Relaxed structures from a DFT study of these cases:
- an O vacancy with added F near the interface of orthorhombic Hf0.5Zr0.5O2(100) on amorphous Al2O3
- an O vacancy near the interface of orthorhombic Hf0.5Zr0.5O2(100) on amorphous Al2O3

They can include metastable forms and reference structures, such as a clean host or a free molecule. Learned potentials proposed many of the starting structures, and made any amorphous part.

A periodic cell (Al54FHf25O180Zr25, charge -1), relaxed in r2SCAN:
285
Lattice="11.3069 0 0 0.0483 11.343 0 0 0 24.4208" pbc="T T T"
O 7.114 3.95 0.003
O 6.199 1.585 0.062
O 1.373 3.398 0.139
O 3.615 8.163 0.113
O 7.524 8.686 0.128
O 4.49 10.759 0.101
O 4.692 4.472 0.203
O 8.624 6.11 0.152
O 10.09 10.06 0.385
O 9.009 2.174 0.507
O 11.136 6.435 0.501
O 1.837 10.983 0.485
Zr 6.433 11.091 0.933
Zr 4.144 6.376 1.044
Zr 1.913 1.647 1.119
Zr 8.863 4.243 1.131
Zr 11.104 8.301 1.225
Hf 5.544 3.036 1.433
Hf 1.079 5.059 1.397
Hf 9.881 0.609 1.532
Hf 7.551 7.205 1.499
Hf 3.262 9.722 1.459
O 3.791 1.824 1.768
O 8.176 10.943 1.949
O 10.653 4.048 2.054
O 1.549 8.606 2.059
O 5.924 6.166 2.216
O 9.445 7.911 2.411
O 0.418 1.133 2.473
O 7.307 3.41 2.531
O 2.794 5.64 2.514
O 5.102 10.204 2.457
O 6.069 1.214 2.666
O 3.867 7.996 2.719
O 1.633 3.396 2.756
O 8.367 5.664 2.786
O 10.579 10.265 2.844
O 0.375 6.416 3.078
O 7.102 8.534 3.093
O 2.647 10.952 3.086
O 9.399 1.762 3.197
O 4.873 3.934 3.19
Zr 4.351 0.656 3.699
Zr 8.807 9.664 3.697
Zr 11.144 2.903 3.762
Zr 2.114 7.438 3.779
Zr 6.583 5.138 3.855
Hf 7.561 1.853 4.044
Hf 3.07 4.096 4.095
Hf 9.882 6.378 4.059
Hf 5.333 8.666 4.07
Hf 0.806 10.909 4.072
O 3.164 2.036 4.583
O 9.998 4.348 4.633
O 0.952 8.872 4.635
O 7.714 11.13 4.582
O 5.437 6.625 4.678
O 0.141 1.291 5.101
O 2.407 5.837 5.123
O 9.218 8.106 5.081
O 4.682 10.405 5.076
O 6.938 3.541 5.158
O 5.798 1.323 5.327
O 1.306 3.57 5.385
O 8.09 5.847 5.367
O 3.554 8.139 5.358
O 10.363 10.384 5.399
O 8.837 2.038 5.795
O 4.351 4.317 5.808
O 11.126 6.576 5.796
O 6.632 8.865 5.774
O 2.084 11.104 5.785
Zr 1.94 1.805 6.387
Zr 8.746 4.101 6.397
Zr 4.227 6.387 6.397
Zr 11.004 8.652 6.39
Zr 6.512 10.927 6.358
Hf 9.979 0.634 6.692
Hf 5.502 2.898 6.711
Hf 0.968 5.164 6.721
Hf 7.774 7.445 6.7
Hf 3.254 9.724 6.704
O 3.786 1.751 7.224
O 6.082 6.292 7.233
O 10.582 4.004 7.267
O 1.532 8.595 7.286
O 8.33 10.829 7.251
O 0.442 1.144 7.705
O 7.259 3.44 7.734
O 2.738 5.682 7.72
O 5.043 10.228 7.698
O 9.535 7.968 7.758
O 6.153 1.185 7.982
O 1.603 3.421 8.033
O 8.457 5.699 7.975
O 3.895 7.981 7.973
O 10.664 10.226 7.994
O 9.384 1.782 8.441
O 0.372 6.312 8.45
O 7.181 8.535 8.432
O 2.658 10.857 8.414
O 4.896 3.999 8.459
Zr 4.388 0.633 8.986
Zr 11.087 2.892 9.032
Zr 6.635 5.171 8.998
Zr 2.118 7.43 9.006
Zr 8.854 9.766 9.063
Hf 3.098 4.044 9.344
Hf 9.874 6.429 9.349
Hf 5.394 8.616 9.339
Hf 0.826 10.851 9.281
Hf 7.601 1.857 9.409
O 5.365 6.551 9.805
O 3.17 2.017 9.861
O 10.03 4.397 9.946
O 0.922 8.836 9.941
O 7.645 11.162 9.877
O 0.171 1.225 10.265
O 7.04 3.619 10.318
O 2.41 5.767 10.258
O 4.713 10.371 10.265
O 9.262 8.146 10.431
O 8.043 5.928 10.54
O 3.541 8.105 10.635
O 10.27 10.47 10.596
O 5.699 1.419 10.694
O 1.287 3.536 10.698
O 6.661 8.87 11.04
O 8.901 2.057 11.105
O 2.132 10.99 11.079
O 4.33 4.255 11.209
O 11.11 6.621 11.194
Zr 1.86 1.608 11.479
Zr 8.639 4.195 11.631
Zr 4.137 6.304 11.571
Zr 11.011 8.773 11.659
Zr 6.414 10.926 11.713
Hf 0.881 5.118 11.891
Hf 3.535 9.728 11.945
Hf 7.82 7.455 11.956
Hf 9.976 0.65 12.17
Hf 5.318 2.727 12.258
O 5.895 6.688 12.406
O 10.503 4.194 12.624
O 3.37 2.009 12.729
O 2.443 6.053 12.777
O 8.417 10.744 12.757
O 0.417 1.688 12.907
O 7.122 3.39 12.94
O 11.137 10.45 13.021
O 8.351 5.749 13.095
O 9.554 8.144 13.15
O 1.201 8.409 13.059
O 5.946 0.948 13.25
O 3.977 8.1 13.425
O 9.483 2.011 13.809
O 7.204 8.367 13.789
O 2.85 10.426 13.765
Al 10.998 3.024 13.912
O 1.382 3.947 13.904
Al 5.648 7.54 14.03
Al 2.026 7.143 14.143
Al 8.549 9.556 14.112
Al 1.179 9.972 14.09
Al 2.854 2.884 14.177
O 4.405 3.73 14.166
Al 7.975 2.703 14.308
F 5.258 10.279 14.522
Al 7.746 5.647 14.741
O 0.333 6.435 14.663
Al 10.146 7.387 14.726
O 5.987 5.89 14.798
Al 6.199 0.323 14.951
Al 3.802 9.329 14.958
Al 4.482 5.074 15.253
O 7.188 1.705 15.381
O 8.152 4.09 15.387
O 2.789 5.782 15.38
O 2.103 8.451 15.368
O 10.11 9.063 15.384
O 7.698 10.504 15.37
O 2.264 2.102 15.536
Al 0.958 4.929 15.475
O 10.81 3.83 15.604
O 5.085 8.109 15.64
O 0.833 10.908 15.63
O 8.881 6.633 15.703
O 5.348 0.739 16.471
Al 1.683 0.872 16.528
O 3.382 10.092 16.538
Al 11.036 9.957 16.609
Al 9.33 3.847 16.696
O 4.443 4.841 16.998
Al 8.183 10.247 17.038
Al 6.92 1.744 17.101
Al 6.099 8.061 17.083
Al 2.379 8.767 17.123
O 8.963 2.235 17.262
O 1.201 5.197 17.267
O 7.861 8.551 17.356
Al 2.945 5.674 17.5
O 6.671 6.379 17.456
O 9.821 10.83 17.49
Al 4.41 11.147 17.556
O 0.441 1.325 17.736
Al 8.571 6.836 17.652
O 3.154 7.389 17.837
O 0.778 9.17 17.815
O 7.384 0.213 17.933
O 2.786 0.682 17.921
O 6.426 3.151 17.928
Al 5.954 4.794 17.923
O 5.407 9.439 17.9
O 9.01 5.042 17.972
Al 10.051 1.195 18.13
O 10.347 7.145 18.239
Al 0.215 5.835 18.604
O 5.015 0.113 19.208
Al 1.603 1.082 19.199
O 3.125 5.347 19.325
Al 0.06 8.321 19.308
O 1.225 6.982 19.49
Al 6.949 0.048 19.603
Al 5.002 9.332 19.587
O 10.159 2.065 19.736
O 1.635 2.844 19.731
O 5.846 4.941 19.68
O 7.992 6.783 19.724
O 10.833 4.721 19.784
Al 3.088 7.246 19.778
O 3.194 9.227 19.785
O 5.009 7.551 19.868
Al 9.023 5.118 19.957
O 0.522 11.159 19.996
O 9.846 8.878 20.147
O 8.737 0.125 20.213
Al 3.029 3.865 20.228
O 4.423 2.809 20.297
O 8.105 3.681 20.317
Al 6.295 6.478 20.323
O 6.777 1.611 20.411
Al 0.033 3.168 20.39
Al 6.255 3.359 20.431
O 6.466 9.94 20.432
Al 4.404 1.069 20.527
O 2.712 0.57 20.579
Al 8.58 1.951 20.643
Al 10.25 10.571 20.688
Al 2.046 10.238 20.755
O 0.843 8.914 20.98
Al 8.913 7.671 21.139
O 9.319 5.971 21.574
O 3.06 7.156 21.797
O 2.505 4.271 21.926
O 4.99 0.287 22.025
O 0.183 2.73 22.101
O 6.403 6.253 22.063
O 7.779 8.663 22.077
O 6.172 3.522 22.249
Al 6.308 10.289 22.153
O 8.713 2.074 22.415
O 0.48 6.336 22.43
Al 0.288 8.096 22.419
O 2.797 10.065 22.413
O 10.326 10.527 22.433
Al 2.136 5.882 22.627
O 5.309 8.88 22.604
Al 3.608 8.53 22.808
Al 1.762 2.96 22.891
O 9.895 7.959 22.93
Al 3.608 0.116 23.14
Al 6.606 7.759 23.115
Al 7.228 2.496 23.329
Al 10.066 5.991 23.288
O 2.722 1.599 23.383
Al 10.167 2.457 23.424
Al 6.037 4.978 23.378
Al 8.862 9.555 23.416
O 7.451 10.859 23.396
O 10.041 4.216 23.767
O 0.84 8.917 23.841
Al 0.263 10.658 23.824
O 11.149 1.08 24.219
O 5.926 6.666 24.328
O 2.424 5.822 24.358

A periodic cell (Al54FHf25O180Zr25, charge +1), relaxed in HSE06:
285
Lattice="11.3069 0 0 0.0483 11.343 0 0 0 24.4208" pbc="T T T"
O 6.215 1.592 0.107
O 7.113 3.967 0.074
O 3.619 8.174 0.115
O 7.522 8.687 0.109
O 4.489 10.768 0.097
O 1.393 3.395 0.185
O 4.702 4.492 0.234
O 8.629 6.111 0.17
O 10.073 10.078 0.385
O 8.963 2.185 0.474
O 11.137 6.464 0.517
O 1.816 10.992 0.514
Zr 6.416 11.104 0.946
Zr 1.917 1.638 1.141
Zr 4.148 6.382 1.054
Zr 8.871 4.256 1.151
Zr 11.102 8.322 1.226
Hf 1.077 5.069 1.42
Hf 9.869 0.621 1.546
Hf 5.544 3.041 1.466
Hf 7.553 7.217 1.502
Hf 3.249 9.73 1.462
O 3.783 1.826 1.812
O 8.16 10.961 1.963
O 10.65 4.05 2.079
O 1.538 8.611 2.072
O 5.928 6.192 2.24
O 9.452 7.928 2.417
O 0.416 1.145 2.489
O 2.799 5.647 2.522
O 5.087 10.219 2.467
O 7.311 3.417 2.569
O 6.058 1.22 2.71
O 3.857 8.006 2.735
O 1.627 3.406 2.794
O 8.368 5.675 2.795
O 10.561 10.293 2.862
O 0.385 6.416 3.097
O 7.105 8.555 3.1
O 2.651 10.956 3.112
O 9.399 1.781 3.203
O 4.886 3.957 3.216
Zr 4.351 0.637 3.72
Zr 8.801 9.659 3.699
Zr 11.15 2.894 3.775
Zr 2.117 7.429 3.781
Zr 6.594 5.131 3.857
Hf 7.563 1.848 4.071
Hf 3.078 4.087 4.111
Hf 9.889 6.372 4.068
Hf 5.333 8.652 4.082
Hf 0.808 10.899 4.092
O 3.2 2.027 4.635
O 7.743 11.123 4.63
O 10.027 4.346 4.67
O 5.465 6.622 4.71
O 0.967 8.866 4.652
O 0.163 1.285 5.123
O 2.426 5.83 5.122
O 9.23 8.105 5.084
O 4.704 10.393 5.116
O 6.949 3.54 5.185
O 5.821 1.3 5.375
O 1.326 3.549 5.412
O 8.109 5.833 5.38
O 3.568 8.125 5.383
O 10.392 10.371 5.433
O 8.863 2.04 5.818
O 4.361 4.306 5.841
O 11.144 6.581 5.807
O 6.642 8.866 5.797
O 2.107 11.095 5.83
Zr 1.964 1.786 6.397
Zr 8.76 4.088 6.402
Zr 4.239 6.365 6.4
Zr 11.023 8.631 6.386
Zr 6.525 10.901 6.378
Hf 9.992 0.621 6.707
Hf 5.505 2.879 6.735
Hf 0.973 5.147 6.715
Hf 7.773 7.424 6.703
Hf 3.268 9.698 6.734
O 3.792 1.732 7.31
O 10.59 4.002 7.31
O 6.088 6.278 7.261
O 1.542 8.598 7.307
O 8.332 10.831 7.306
O 0.466 1.115 7.729
O 2.739 5.67 7.702
O 7.274 3.418 7.753
O 9.536 7.959 7.758
O 5.06 10.209 7.791
O 6.158 1.157 8.033
O 8.461 5.678 7.99
O 3.906 7.959 8.004
O 10.664 10.2 8.021
O 1.623 3.391 8.055
O 9.426 1.785 8.47
O 4.922 3.995 8.491
O 0.394 6.299 8.454
O 7.186 8.53 8.451
O 2.704 10.819 8.504
Zr 4.404 0.585 9.031
Zr 11.12 2.87 9.035
Zr 6.644 5.168 9.007
Zr 2.129 7.378 8.995
Zr 8.881 9.697 9.047
Hf 0.832 10.814 9.283
Hf 7.626 1.878 9.388
Hf 3.117 4.002 9.351
Hf 9.896 6.384 9.354
Hf 5.398 8.584 9.386
O 5.405 6.549 9.839
O 0.966 8.815 9.94
O 7.761 11.182 9.944
O 3.231 1.971 9.954
O 10.094 4.366 10.01
O 2.487 5.729 10.231
O 0.212 1.191 10.297
O 7.072 3.604 10.327
O 9.313 8.115 10.413
O 4.763 10.346 10.504
O 8.089 5.885 10.553
O 10.328 10.427 10.621
O 5.787 1.364 10.708
O 1.326 3.487 10.717
O 3.543 8.06 10.657
O 6.786 8.905 11.015
O 8.904 2.01 11.165
O 4.385 4.217 11.249
O 11.14 6.618 11.189
O 2.114 10.927 11.205
Zr 1.88 1.584 11.508
Zr 4.121 6.263 11.622
Zr 11.056 8.752 11.643
Zr 6.614 10.896 11.61
Zr 8.634 4.148 11.654
Hf 0.806 5.053 11.897
Hf 7.869 7.405 11.96
Hf 3.323 9.533 12.047
Hf 10.043 0.615 12.169
Hf 5.31 2.7 12.248
O 5.926 6.762 12.361
O 10.457 4.122 12.665
O 2.369 5.947 12.718
O 8.465 10.68 12.702
O 3.399 1.951 12.778
O 1.535 8.541 12.785
O 0.41 1.652 12.923
O 7.104 3.324 12.968
F 5.236 9.784 13.009
O 8.313 5.691 13.111
O 9.643 8.084 13.123
O 11.164 10.348 13.097
O 6.051 0.81 13.208
O 3.874 7.714 13.412
O 7.323 8.276 13.812
O 9.457 1.947 13.909
O 1.368 3.898 13.893
O 2.968 10.365 13.924
Al 10.982 2.98 13.954
Al 5.641 7.617 13.959
Al 2.154 7.153 14.054
Al 8.642 9.496 14.077
Al 2.857 2.883 14.193
O 4.405 3.74 14.17
Al 1.238 9.906 14.196
Al 7.944 2.686 14.363
O 0.323 6.399 14.487
Al 10.162 7.35 14.73
Al 7.713 5.671 14.766
O 5.941 6.001 14.835
Al 6.354 0.312 14.866
Al 4.461 5.103 15.239
Al 4.092 9.867 15.214
O 2.774 5.802 15.338
O 1.683 8.428 15.293
O 7.732 10.523 15.259
O 8.137 4.086 15.427
Al 0.972 4.973 15.408
O 10.037 9.051 15.373
O 6.986 1.788 15.483
O 2.247 2.112 15.545
O 5.242 8.5 15.486
O 10.826 3.859 15.601
O 0.8 10.956 15.635
O 8.905 6.6 15.726
O 5.013 11.272 15.825
Al 1.604 0.922 16.544
Al 10.994 9.972 16.571
Al 9.399 3.933 16.694
O 3.181 9.934 16.698
O 4.423 4.862 16.988
Al 6.106 8.139 17.03
Al 2.165 8.598 17.011
Al 8.18 10.288 16.956
Al 7.33 1.981 17.182
O 1.172 5.244 17.228
O 9.076 2.287 17.323
O 7.841 8.609 17.319
O 6.629 6.447 17.44
O 9.78 10.879 17.412
Al 2.919 5.646 17.53
Al 4.314 11.045 17.56
O 7.259 0.283 17.734
Al 8.548 6.863 17.679
O 0.412 1.329 17.795
O 3.108 7.366 17.787
O 0.666 9.152 17.803
O 2.785 0.723 17.861
O 6.443 3.219 17.867
Al 5.93 4.845 17.932
O 5.352 9.434 17.941
O 8.999 5.065 17.985
Al 10.05 1.125 18.317
O 10.31 7.146 18.273
Al 0.208 5.862 18.598
O 5.051 0.322 19.038
Al 1.618 1.101 19.193
O 3.101 5.349 19.338
Al 11.322 8.336 19.314
Al 6.88 0.128 19.456
O 1.214 7.02 19.471
Al 5.011 9.218 19.632
O 5.847 4.926 19.692
O 7.978 6.798 19.724
O 10.207 2.158 19.81
O 1.675 2.857 19.759
O 10.856 4.759 19.793
Al 3.057 7.248 19.789
O 8.841 0.217 19.903
O 5 7.48 19.875
O 3.228 9.204 19.854
Al 9.045 5.149 19.966
O 0.521 11.181 19.992
O 9.81 8.91 20.146
O 8.109 3.723 20.325
Al 3.055 3.881 20.274
O 6.837 1.632 20.372
O 4.45 2.833 20.369
Al 0.093 3.233 20.439
Al 6.306 6.447 20.355
O 6.43 10.04 20.361
O 2.739 0.544 20.517
Al 4.411 1.083 20.478
Al 6.275 3.376 20.514
Al 8.612 2.014 20.64
Al 10.252 10.588 20.668
Al 2.048 10.237 20.756
O 0.807 8.941 20.975
Al 8.898 7.699 21.158
O 9.316 6 21.577
O 3.028 7.178 21.808
O 4.984 0.295 21.978
O 2.512 4.301 21.956
O 7.733 8.71 22.043
O 0.223 2.776 22.142
O 6.413 6.253 22.091
Al 6.309 10.305 22.117
O 6.249 3.514 22.316
O 8.748 2.064 22.405
O 0.464 6.359 22.45
Al 0.264 8.115 22.417
O 2.774 10.095 22.425
O 10.269 10.576 22.416
O 5.29 8.892 22.548
Al 2.123 5.908 22.657
Al 3.589 8.555 22.81
Al 1.795 2.987 22.938
O 9.86 7.993 22.904
Al 3.626 0.134 23.126
Al 6.584 7.783 23.117
Al 10.057 6.005 23.302
O 2.732 1.605 23.403
Al 7.323 2.492 23.43
Al 10.191 2.476 23.424
Al 6.061 4.979 23.423
Al 8.835 9.582 23.413
O 7.42 10.871 23.395
O 10.037 4.229 23.789
O 0.804 8.946 23.835
Al 0.233 10.682 23.823
O 11.135 1.097 24.239
O 5.926 6.687 24.345
O 2.424 5.832 24.381

A periodic cell (Al54FHf25O180Zr25, net moment 1 μB), relaxed in HSE06:
285
Lattice="11.3069 0 0 0.0483 11.343 0 0 0 24.4208" pbc="T T T"
O 6.211 1.599 0.102
O 7.11 3.973 0.075
O 3.618 8.176 0.114
O 7.532 8.677 0.1
O 4.484 10.774 0.092
O 1.387 3.397 0.176
O 4.699 4.497 0.227
O 8.631 6.111 0.173
O 10.072 10.076 0.383
O 8.951 2.189 0.466
O 11.136 6.463 0.514
O 1.81 10.997 0.504
Zr 6.408 11.116 0.949
Zr 1.912 1.641 1.136
Zr 4.147 6.387 1.052
Zr 8.867 4.262 1.152
Zr 11.098 8.319 1.224
Hf 1.077 5.072 1.418
Hf 9.862 0.625 1.542
Hf 5.54 3.05 1.462
Hf 7.552 7.223 1.502
Hf 3.245 9.736 1.458
O 3.778 1.838 1.799
O 8.153 10.966 1.954
O 10.647 4.055 2.069
O 1.532 8.621 2.068
O 5.922 6.205 2.237
O 9.448 7.935 2.417
O 0.408 1.156 2.48
O 2.794 5.66 2.521
O 5.083 10.228 2.458
O 7.303 3.428 2.567
O 6.051 1.23 2.701
O 3.85 8.018 2.732
O 1.62 3.419 2.788
O 8.36 5.684 2.796
O 10.549 10.307 2.859
O 0.377 6.427 3.092
O 7.1 8.564 3.096
O 2.642 10.973 3.095
O 9.39 1.793 3.192
O 4.878 3.97 3.207
Zr 4.341 0.653 3.716
Zr 8.794 9.671 3.703
Zr 11.14 2.909 3.773
Zr 2.108 7.443 3.783
Zr 6.584 5.147 3.859
Hf 7.555 1.863 4.069
Hf 3.07 4.103 4.11
Hf 9.881 6.387 4.073
Hf 5.328 8.665 4.081
Hf 0.799 10.914 4.086
O 3.186 2.045 4.616
O 0.956 8.88 4.645
O 7.733 11.137 4.618
O 10.01 4.359 4.655
O 5.455 6.634 4.706
O 0.148 1.3 5.107
O 2.413 5.846 5.123
O 9.219 8.121 5.086
O 4.693 10.408 5.095
O 6.937 3.557 5.179
O 5.81 1.319 5.36
O 1.315 3.566 5.405
O 8.097 5.854 5.383
O 3.56 8.139 5.375
O 10.382 10.386 5.427
O 8.847 2.058 5.807
O 4.353 4.327 5.83
O 11.13 6.595 5.803
O 6.632 8.878 5.798
O 2.098 11.116 5.804
Zr 1.947 1.805 6.394
Zr 8.742 4.106 6.405
Zr 4.229 6.384 6.404
Zr 11.006 8.648 6.393
Zr 6.509 10.923 6.376
Hf 9.973 0.637 6.703
Hf 5.497 2.898 6.734
Hf 0.961 5.162 6.721
Hf 7.762 7.443 6.719
Hf 3.25 9.718 6.724
O 3.78 1.757 7.275
O 10.572 4.013 7.287
O 6.076 6.302 7.266
O 1.527 8.608 7.295
O 8.316 10.845 7.294
O 0.444 1.142 7.703
O 2.729 5.69 7.708
O 5.04 10.233 7.746
O 7.263 3.44 7.751
O 9.527 7.979 7.764
O 6.146 1.177 8.014
O 1.599 3.421 8.05
O 8.445 5.702 7.992
O 3.892 7.978 7.994
O 10.649 10.228 8.016
O 0.372 6.316 8.449
O 9.396 1.784 8.467
O 4.905 4.013 8.478
O 7.182 8.552 8.479
O 2.671 10.852 8.46
Zr 4.385 0.616 9.012
Zr 11.095 2.893 9.031
Zr 6.639 5.163 9.015
Zr 2.112 7.401 9
Zr 8.866 9.744 9.064
Hf 0.818 10.854 9.276
Hf 7.606 1.845 9.42
Hf 3.102 4.034 9.36
Hf 9.877 6.414 9.364
Hf 5.381 8.6 9.373
O 5.406 6.56 9.838
O 3.184 1.998 9.907
O 0.952 8.842 9.932
O 7.677 11.146 9.946
O 10.055 4.382 9.974
O 2.443 5.759 10.244
O 0.203 1.236 10.257
O 7.048 3.597 10.338
O 9.27 8.148 10.43
O 4.685 10.348 10.382
O 8.076 5.892 10.559
O 3.539 8.066 10.626
O 10.314 10.459 10.627
O 5.715 1.38 10.685
O 1.305 3.531 10.72
O 6.633 8.874 11.132
O 8.892 2.007 11.159
O 4.353 4.254 11.215
O 11.131 6.639 11.184
O 2.072 10.981 11.157
Zr 1.848 1.634 11.496
Zr 4.157 6.302 11.609
Zr 8.646 4.158 11.656
Zr 11.055 8.781 11.655
Zr 6.458 10.891 11.685
Hf 0.849 5.112 11.912
Hf 3.321 9.613 11.946
Hf 7.854 7.407 11.977
Hf 9.984 0.602 12.213
Hf 5.331 2.739 12.224
O 5.954 6.662 12.412
O 10.49 4.136 12.626
O 3.393 1.982 12.733
O 2.434 5.983 12.738
O 8.442 10.666 12.741
O 1.536 8.55 12.784
O 0.389 1.653 12.92
O 7.109 3.417 12.964
O 8.387 5.705 13.112
O 9.653 8.098 13.122
O 11.181 10.363 13.101
O 6.103 0.993 13.191
O 3.959 7.829 13.365
F 5.634 10.074 13.805
O 9.435 1.976 13.879
Al 10.977 2.997 13.927
O 1.391 3.903 13.884
O 7.357 8.191 13.869
O 3.028 10.372 13.881
Al 2.203 7.205 14.037
Al 5.669 7.564 14.018
Al 8.642 9.474 14.104
Al 2.874 2.872 14.177
O 4.414 3.735 14.159
Al 1.295 9.915 14.177
Al 7.894 2.663 14.338
O 0.345 6.391 14.448
Al 7.744 5.65 14.75
Al 10.181 7.333 14.714
Al 6.353 0.231 14.799
O 5.973 5.945 14.859
Al 4.234 9.885 15.148
Al 4.48 5.078 15.246
O 2.81 5.825 15.341
O 1.688 8.428 15.284
O 7.789 10.508 15.297
O 8.133 4.058 15.416
Al 0.992 4.981 15.387
O 10.059 9.018 15.388
O 7.01 1.717 15.466
O 2.285 2.098 15.537
O 10.837 3.867 15.577
O 5.222 8.379 15.569
O 0.827 10.946 15.627
O 8.942 6.562 15.73
O 5.068 11.308 15.898
Al 1.647 0.9 16.529
O 3.241 9.929 16.624
Al 11.03 9.945 16.561
Al 9.404 3.921 16.667
O 4.436 4.838 16.995
Al 2.222 8.611 16.98
Al 8.213 10.264 16.981
Al 6.121 8.104 17.073
Al 7.343 1.938 17.153
O 1.189 5.242 17.213
O 9.096 2.27 17.291
O 7.864 8.582 17.343
O 9.825 10.852 17.436
Al 2.938 5.649 17.514
O 6.659 6.414 17.464
Al 4.346 11.027 17.546
Al 8.575 6.84 17.662
O 7.311 0.264 17.769
O 0.448 1.336 17.774
O 3.117 7.365 17.799
O 0.715 9.139 17.797
O 2.797 0.679 17.868
O 6.474 3.188 17.853
Al 5.954 4.81 17.924
O 9.027 5.043 17.981
O 5.376 9.418 17.965
Al 10.086 1.13 18.268
O 10.332 7.135 18.266
Al 0.223 5.846 18.59
O 5.066 0.311 19.041
Al 1.634 1.083 19.184
O 3.11 5.339 19.329
Al 0.04 8.325 19.302
Al 6.892 0.113 19.473
O 1.222 6.998 19.482
Al 5.02 9.207 19.645
O 5.863 4.902 19.687
O 7.995 6.777 19.73
O 10.21 2.126 19.787
O 1.683 2.84 19.757
O 10.87 4.739 19.786
Al 3.064 7.237 19.779
O 5.012 7.465 19.878
O 3.24 9.191 19.865
O 8.821 0.187 19.966
Al 9.058 5.13 19.962
O 0.53 11.17 19.986
O 9.832 8.89 20.144
O 8.126 3.702 20.325
Al 3.059 3.873 20.266
Al 6.32 6.428 20.344
O 6.833 1.622 20.388
O 4.454 2.826 20.371
Al 0.094 3.207 20.422
O 6.428 10.031 20.382
O 2.749 0.535 20.52
Al 4.423 1.075 20.472
Al 6.287 3.362 20.519
Al 8.616 1.983 20.638
Al 10.257 10.575 20.664
Al 2.057 10.229 20.754
O 0.824 8.931 20.974
Al 8.911 7.683 21.151
O 9.332 5.984 21.577
O 3.042 7.169 21.811
O 4.983 0.297 21.985
O 2.513 4.295 21.951
O 7.748 8.695 22.039
O 0.219 2.769 22.132
O 6.419 6.245 22.085
Al 6.304 10.312 22.128
O 6.257 3.512 22.317
O 8.753 2.06 22.404
Al 0.271 8.113 22.416
O 2.778 10.089 22.425
O 10.283 10.56 22.414
O 0.473 6.357 22.451
O 5.297 8.89 22.555
Al 2.13 5.904 22.653
Al 3.596 8.55 22.807
Al 1.789 2.986 22.929
O 9.869 7.981 22.907
Al 3.619 0.135 23.121
Al 6.594 7.776 23.108
Al 10.064 6.003 23.301
O 2.724 1.604 23.397
Al 7.333 2.494 23.435
Al 10.189 2.478 23.42
Al 6.061 4.98 23.418
Al 8.838 9.573 23.408
O 7.422 10.866 23.399
O 10.036 4.228 23.788
O 0.806 8.943 23.837
Al 0.232 10.679 23.823
O 11.126 1.098 24.235
O 5.925 6.687 24.338
O 2.424 5.831 24.379
